Simulation summary

The etch step (*O)Si(OH)3 + H2O(g) → *OH + Si(OH)4(g) (H2O breaking the last Si-O back bond, with a neighbouring group of the surface as the proton's relay; once the site has reacted with 1 H2O) on amorphous SiO2 with 4.1 OH per nm² (at a site where one Si atom starts bonded to O at 1.61, O at 1.62, O at 1.63, O at 1.64 Å, 1.45 nm² cell) was studied in transition-state theory on rev-vdW-DF2//r2SCAN+rVV10 (remark: r2SCAN+rVV10 missed its lab check on barriers; a higher saddle may lie on the way; one patch of a glass that a learned potential made; one site of one small amorphous model; the products lie above the transition state; the surface is metastable, as it has a lower form), where its log10 k$_{ads}$→TS (s⁻¹) at 25 °C, adsorbed state as reactant equals -8.4, its log10 k$_{ads}$→TS (s⁻¹) at 250 °C, adsorbed state as reactant equals 0.3 and its log10 k$_{ads}$→TS (s⁻¹) at 600 °C, adsorbed state as reactant equals 4.9.